At the r2SCAN+rVV10 level, a perovskite cell of 8 CaTiO3 units with 5 of its titanium atoms replaced by zirconium (one SQS realization, zero-stress geometry, s.g. P1, a ≤ b ≤ c in pseudocubic notation) (remark: not checked against measurements; the cell is polar, so this may be a frozen ferroelectric's response; includes local shifts around the defects) shows a P_ionic from formal oxidation states of 6.2 μC/cm².
At the ωB97M-V//r2SCAN+rVV10 level, MoOCl4 adsorbed on surface-chlorinated (-111)-oriented monoclinic HfO2 carrying 2.3 terminally bound and 6.9 bridge-bonded Cl per nm² (A = 1.31 nm² per cell) (remark: not checked against measurements; includes the strain of a crowded layer) shows a molecular E_ads, negative for exothermic adsorption of -0.71 eV.
According to HSE06-D3(BJ)//r2SCAN+rVV10, the etch step (*Si)3SiH + H2O(g) → (*Si)2SiH(OH) + *SiH (H2O breaking the Si-Si back bond) on Si(111) with one H on each top Si atom (surface area of 1.15 nm² per cell) (remark: not checked against measurements) has an energy of adsorption before the reaction step (negative if bound) of -0.11 eV and a reaction energy relative to the separated reactants of 0.23 eV.
At the dielectric-dependent range-separated hybrid r2SCAN level, an adatom of Au on free-standing monolayer GeSe (puckered) shows an upper end of the range of stable charges of 1 e and a most negative thermodynamically stable charge of -1 e.
According to r2SCAN + harmonic transition-state theory, iodine diffusing interstitially in Cu in No. 225 (host Cu pushed off its site and replaced by I in the relaxed initial state) (remark: not checked against measurements; the small cell strains the interstitial, raising its energy; the small cell strains the saddle, raising its energy; most of the impurity would be trapped at vacancies, so a measured diffusivity would be lower) has a base-10 logarithm of the diffusivity D (m²/s) at 100 °C of -20.6, a base-10 logarithm of the diffusivity D (m²/s) at 400 °C of -14.8, a base-10 logarithm of the diffusivity D (m²/s) at 800 °C of -12.1, a diffusion Ea (local Arrhenius slope, 400 °C) of 0.97 eV and a common logarithm of the diffusion frequency factor D₀ in m²/s at 400 °C of -7.5.
At the r2SCAN with HSE06 band edges + a polaron self-interaction correction level, Y_Al in w-AlN (growth conditions chosen to minimise the dopant's formation energy, chemical potentials of -1.03 eV (Y) and -0.37 eV (Al) referenced to the elements) (remark: not converged with the cell's size; not checked against measurements) shows a defect formation energy ΔHD,q (q = +1, EF = EV) of 1.67 eV.
According to DFT-HSE06, an O atom (bonded to 2 Hf at 2.06 to 2.11 Å and 1 Zr at 2.14 Å; 2.7 Å from the defect's centre; 5.7 Å into the orthorhombic Hf0.5Zr0.5O2 from the interface) at an O vacancy (charge +1; spin moment 1 μB; 3.0 Å into the orthorhombic Hf0.5Zr0.5O2 from the interface) in a stack of o-Hf0.5Zr0.5O2(100)/a-SiO2 heterostructure (remark: one small model of the interface; the alloy is an ordered stand-in) has a ground-state O partial charge from intrinsic atomic orbitals of -0.78 e.
According to B2GP-PLYP-D3(BJ)//ωB97X-D3(BJ), gaseous In(OMe) (name: methoxoindium) (remark: not checked against measurements) has a vertical IP of 8.86 eV and an adiabatic ionisation potential (AIP) of 8.34 eV.
According to DFT-r2SCAN, an In atom (neighbours O at 2.12, 2.13, 2.14 and 2.16 Å; nearest metal Zn at 2.77 Å; 2.59 Å from the defect) at an O vacancy holding one H (charge 0; as H on metal; the missing O was bonded to 1 In, 1 Ga and 2 Zn; nearest metals Ga at 1.6 Å, Zn at 1.9 Å, In at 2.6 Å, Zn at 2.6 Å and Zn at 3.6 Å) in non-crystalline In–Ga–Zn oxide with [In]:[Ga]:[Zn] = 1:3:2 (remark: not checked against measurements; a learned potential made the glass; it may ionize in a larger cell; this method's Ga and In couplings were 30 to 70% too small in two measured radicals; the isotropic part lacks core polarization; this form is never the stable one in HSE06) has an isotropic ¹¹⁵In HFCC of 1914 MHz, a ¹¹⁵In hyperfine coupling tensor principal component (smallest in magnitude) of 1855 MHz, a ¹¹⁵In hyperfine coupling tensor principal component (intermediate in magnitude) of 1860 MHz and a ¹¹⁵In A-tensor principal value (largest by absolute value) of 2028 MHz.
According to scalar-relativistic PBE0, the Ir + Pt system (two neutral atoms in free space) (state: lowest found, energy reference: free atoms) (remark: not checked against measurements) has an interaction energy at a separation of 1 Å of 317.0 eV.
According to DFT-HSE06, the (H_i–P_Si) defect complex in zinc-blende Si0.5Ge0.5 (atomically ordered alloy, global-minimum geometry for each charge state q) (remark: not checked against measurements) has a P_min (q = 0), lowest principal value of the elastic dipole tensor Pij (P > 0 for expansion) of -0.2 eV, a median of the three elastic dipole tensor eigenvalues for the defect with charge 0 (positive when the crystal tends to expand) of -0.2 eV and a largest eigenvalue of the defect force-dipole tensor at charge 0 (positive when the defect expands the lattice) of 2.5 eV.
At the DFT-HSE06 level, B on Si's site next to Mg on Si's site in alpha-quartz SiO2 in P3221 (charge 0, spin 1/2, about C1 symmetry, nucleus: Si with 4 O at 1.56 to 1.64 Å, 4.0 Å from the atom with the most spin) (remark: the isotropic part lacks core polarization) shows a smallest-magnitude principal value of the ²⁹Si hyperfine tensor of 0.03 MHz, a ²⁹Si A-tensor principal component of second-largest magnitude of 0.12 MHz and a ²⁹Si A-tensor eigenvalue of greatest magnitude of -0.66 MHz.
According to HSE06 (relaxed in HSE06), N on O's site in amorphous In-Ga oxide (In:Ga = 1:1) (at an O site originally bonded to Ga at 1.88 Å, Ga at 1.90 Å, In at 2.18 Å) (remark: a learned potential made the glass; not checked against measurements, and a related check on crystals missed; one site in one model; may include the glass's own relaxation) has a (0/1+) CTL below the CBM of 0.30 eV, a (1-/0) CTL below the CBM of 1.13 eV, a (1-/1+) CTL above the VBM of 1.94 eV, a (0/1+) CTL above the VBM of 2.35 eV and a (1-/0) CTL above the VBM of 1.52 eV.
According to rev-vdW-DF2//r2SCAN+rVV10, the reaction RuCp2 → Ru(C5H5)* + C5H5* (dissociative adsorption) on bare Ta(110) facet (A = 1.23 nm² per surface cell) (remark: not checked against measurements) has a reaction energy from separated reactants to product of -4.33 eV and an energy of the product at the best site found, relative to the separated reactants of -4.45 eV.
At the DFT-HSE06 level, Co_i in beta-Ga2O3 (remark: a lower state may be missing; less sure for a partly filled d or f shell; a charge may not be stable; the carriers may be the host's own; the host's gap may be too narrow; this method missed its lab check) shows a (3+/4+) CTL above the VBM of 0.22 eV and a (3+/4+) CTL below the CBM of 4.01 eV.
At the RPBE ΔSCF on r2SCAN+rVV10 geometries level, a C atom (bonded to 3 H and C; one of 4 alike) of intact adsorbed Si(OEt)4 on bare CoSi2(111) slab whose topmost trilayer is Si–Co–Si (coverage 0.91 × 10¹⁴ cm⁻²) (remark: not checked against measurements; the hole is probably overscreened in this small cell) shows a core-level C 1s binding-energy shift (relative to C bonded to 3 H and C in gaseous Si(OEt)4, after adding the adsorbate-free surface's work function) of -0.16 eV.
According to HSE06 ΔSCF on r2SCAN geometries, a metal with a share of the trapped electrons at interstitial H (charge -1; with two electrons trapped on metals) in low-density amorphous InGaZnO4 (5.24 g/cm³) (remark: not checked against measurements; a learned potential made the glass; without the cell's charged background, about 0.2 eV higher per unit of positive charge; some sites may ionize in a larger cell; most sites include a lasting rearrangement of the glass; most sites are probably less stable than at charge +1) has a Zn 2p ⟨ΔEb⟩ over 4 Zn sites (zero at the mean Zn binding energy of the film without defects) of 0.07 eV, a lower end of the range of Zn 2p binding-energy shifts ΔEb at 4 Zn sites (zero at the Zn mean of the film without defects) of -0.25 eV and a XPS binding-energy shift of Zn 2p from the zinc average in the defect-free film (highest value among 4 sites where the probed atom is Zn) of 0.63 eV.
At the harmonic transition-state theory on optB88-vdW//rev-vdW-DF2 level, the dissociation of adsorbed CH3CCHCCH2 into adsorbed CH3CCHCCH and H on the Al/Ir-terminated IrAl(110) surface (remark: the same calculation in rev-vdW-DF2 missed its lab check on barriers) shows a decadic logarithm of the forward rate coefficient in s⁻¹ at 200 °C of 8.6, a decadic logarithm of the forward rate coefficient in s⁻¹ at 300 °C of 9.4, a decadic logarithm of the forward rate coefficient in s⁻¹ at 400 °C of 9.9 and a log10 of the reverse rate constant in s⁻¹ at 300 °C, per site at unit coverages of 5.1.
At the rev-vdW-DF2 on r2SCAN+rVV10 geometries level, one H2 molecule in amorphous SiBCN with 8 at.% H (Si28B24N54C8H10 model) (deepest energy well in a single cell, centered 3.01 Å from the closest atom of the undisturbed matrix, with a closest contact of 2.64 Å between H and N) (remark: not checked against measurements; the glass is a bond-switching model; for the intact gas, which may also react with the glass) shows a solution energy (relative to the free gas, negative if bound) of -0.21 eV.
According to HISS, near-interface H interstitial in the m-HfO2(001)/a-SiO2 stack (distance to interface 2 = 4.4 Å, in a-SiO2, CN(O) = 1 at q = +1, CN(Si) = 1 at q = -1) (remark: one site in one model; its depth differs with its charge; the same calculation in HSE06 missed its lab check) has a disproportionation energy U_eff for 2 D^q → D^(q+1) + D^(q−1), q = 0 of -1.91 eV.
At the DFT (LDA) level, wz-AlN with a cation-site In concentration of 16.7% ((0001) film biaxially strained by -3%, one Al40In8N48 SQS, P reversal in 48 f.u., lowest path found, path unconstrained) (remark: not checked against measurements) shows a polarisation switching barrier of 114.5 meV per formula unit.
At the detailed balance with unit sticking on optB88-vdW//rev-vdW-DF2 level, the MoF4 adsorbate on a Mo/Si-terminated (110) slab of tetragonal MoSi2 (remark: the same calculation in rev-vdW-DF2 missed its lab check on binding energies) shows a log₁₀ of the desorption rate coefficient in s⁻¹ at 200 °C of -23.4, a log₁₀ of the desorption rate coefficient in s⁻¹ at 300 °C of -16.0 and a log₁₀ of the desorption rate coefficient in s⁻¹ at 400 °C of -10.9.
According to DFT-HSE06, the (V_As–N_As) defect complex in zinc-blende GaAs (charge 0, spin 1/2, about C1 symmetry, nucleus: N with 4 Ga at 2.04 to 2.07 Å, part of the defect, 2.07 Å from the atom with the most spin) (remark: this charge is never the stable one) has a smallest-magnitude principal value of the ¹⁴N hyperfine tensor of 33.4 MHz, an intermediate-magnitude principal value of the ¹⁴N hyperfine tensor of 33.4 MHz, a ¹⁴N hyperfine A-tensor eigenvalue with the largest absolute value of 43.1 MHz and a core-polarization correction to the ¹⁴N Fermi-contact hyperfine coupling of -2.78 MHz.
According to HISS, tungsten substituted for indium near the interface of amorphous Al2O3 with the (001) face of bixbyite In2O3 (located in bixbyite-type In2O3 at a distance of 6.6 Å from interface 1) (remark: one site in one model; the same calculation in HSE06 missed its lab check) has an E(+3/+2) − EV in bixbyite In2O3 of 2.88 eV.
At the DFT-r2SCAN level, an O atom (bonded to 1 In and 2 Ga; 3.96 Å from the defect) at interstitial H (charge -1; as a hydroxyl; nearest metals In at 2.5 Å, In at 2.6 Å, In at 2.6 Å, Ga at 2.9 Å and In at 3.0 Å) in non-crystalline In–Ga–Zn oxide with [In]:[Ga]:[Zn] = 1:2:1 (remark: not checked against measurements; a learned potential made the glass; it may ionize in a larger cell; metals trap two of the electrons, and in HSE06 such forms are almost never as stable as charge +1; includes a lasting rearrangement of the glass; without the cell's charged background, about 0.2 eV higher per unit of positive charge; with the core hole its sign may differ) shows an initial-state ΔBE(O 1s) vs. the O mean in the defect-free film of -0.46 eV and an O 1s BE shift (initial state only, same atom, defective minus pristine) of -0.11 eV.
At the r2SCAN+rVV10 level, the reaction Si-H + HF → Si-F + H2 of one molecule with one Si-H bond in a-SiN:H ([H] = 20 at.%, cell composition Si44N62H26) (lowest among the bonds of this kind examined) (remark: barely checked against measurements; the glass is a bond-switching model; probably about 0.2 eV too low, to judge by coupled cluster on molecules) shows a transition-state energy relative to the gas-phase molecule and pristine glass of 0.41 eV.
According to ωB97M-V with measured sublimation enthalpies, the reaction Ru(tmm)(CO)3(g) + 11 O3(g) → Ru(s) + 4 CO2(g) + 3 CO(g) + 11 O2(g) + 3 H2O(g) (tmm: trimethylenemethane) (remark: this method missed its lab check) has a reaction enthalpy at 298 K of -44.05 eV.
At the DFT-r2SCAN level, molybdenum in place of an palladium atom in amorphous Pd80Si20 (mean of the per-site values) (remark: not checked against measurements; a learned potential made the glass) shows a substitutional formation energy referenced to bulk Mo and bulk Pd of 1.43 eV.
At the rev-vdW-DF2//r2SCAN+rVV10 level, the etch step (*F)2(*O)3AlF → the surface without it + AlF3(g) (AlF3 leaving; once the site has reacted with 3 HF) on Al2O3(0001) (α phase, bare surface) (surface area of 1.37 nm² per cell) (remark: not checked against measurements; it's only for a move to another site; other bonds change too; the saddle may be that of another motion) shows a reverse activation barrier relative to the adsorbed products of 2.37 eV and an overall energy barrier, desorption included (largest energy rise from any state to any later state) of 5.51 eV.
According to r2SCAN+rVV10, the reaction Hf(NMe2)4 → C8H23HfN4* + H* (by C-H scission; Hf(NMe2)4 = tetrakis(dimethylamido)hafnium) at a full inhibitor layer of butanethiol (bound by BuSH → C4H9S* + H*; 5.1 per nm²), less one molecule per cell, on clean TiSi2(001) with the C54 structure (A = 1.57 nm² per cell) (remark: an unconfirmed saddle; the slab has a lower form) has a Bader charge of the reacting Si atom at the transition state of 0.54 e, a Bader charge of the reacting C atom at the transition state of 0.48 e and a Bader charge of the reacting H atom at the transition state of -0.54 e.
At the LAK ΔSCF on r2SCAN geometries level, an In atom (with a share of the trapped electrons; neighbours O at 2.09, 2.15, 2.26 and 2.35 Å; nearest metal In at 2.81 Å; 2.55 Å from the defect) at interstitial H (charge -1; as a hydroxyl; nearest metals Zn at 2.3 Å, Zn at 2.4 Å, In at 2.5 Å, In at 2.7 Å and In at 3.3 Å) in non-crystalline In–Ga–Zn oxide with [In]:[Ga]:[Zn] = 2:1:2 (remark: not checked against measurements; a learned potential made the glass; metals trap two of the electrons, and in HSE06 such forms are almost never as stable as charge +1; includes a lasting rearrangement of the glass; without the cell's charged background, about 0.2 eV higher per unit of positive charge) shows an EB(In 3d) − ⟨EB(In 3d, defect-free film)⟩ of -0.47 eV.
According to r2SCAN+rVV10, SiH3(NiPr2) on clean Ni(111) (molecular adsorption, coverage 1.20 nm⁻²) (remark: at best metastable, as a reacted form is lower in r2SCAN+rVV10) has a sum of the net atomic Bader charges over the adsorbate of 0.02 e, a Φ(with adsorbate) − Φ(without adsorbate) of -0.73 eV and an absolute value of the Hirshfeld magnetic moment on the adsorbate of 0.04 Bohr magnetons.